First-principles data

Task: estimate the r2SCAN+D3(BJ) result for C₆H₈As₂ (#14) (P = 2 GPa).
Answer: orientationally averaged effective hole mass (harmonic average) 0.371 m₀

Task: estimate the PBEsol result for In₃Al₄As₆Sb (#44) (remark: doubtful).
Answer: orientationally averaged effective hole mass (harmonic average) 0.114 m₀

Q: What does PBEsol give for Rb₂YBiS₄ (#10) (remark: doubtful)?
A: The orientationally averaged effective hole mass (harmonic average) is 0.533 m₀.

Q: What does PBEsol give for BaCuBiS₃ (#11) (+1.5% strain applied along the [010] axis) (remark: doubtful)?
A: The orientationally averaged effective hole mass (harmonic average) is 1.507 m₀.

Q: What does PBEsol give for InCuTiCl₆ (#149) (+1.5% (0001) biaxial strain, out-of-plane dimension fixed) (remark: doubtful: the gap is so narrow that the bands may be inverted)?
A: The orientationally averaged effective hole mass (harmonic average) is 0.980 m₀.

Task: estimate the GLLB-SC result for cadmium diarsenide (CdAs₂) (#98) (+1.6% (100) biaxial strain, out-of-plane dimension fixed) (remark: doubtful).
Answer: orientationally averaged effective hole mass (harmonic average) 0.835 m₀
Experiment gives unstrained CdAs2 (tetragonal, I4122) a hole mass of 0.094 m_e (single crystal, longitudinal, cyclotron resonance).

Q: What does OFR2 give for CaS2 (Pa-3)?
A: The orientationally averaged effective hole mass (harmonic average) is 1.097 m₀.

Q: What does r2SCAN give for Mg₂SiS₄ (#164) (-2% strain applied along the [11-20] axis)?
A: The orientationally averaged effective hole mass (harmonic average) is 1.185 m₀, the energy difference ΔE with respect to the unstrained lattice is 1.737 meV/atom and the uniaxial stress (tension positive) is -1.389 GPa.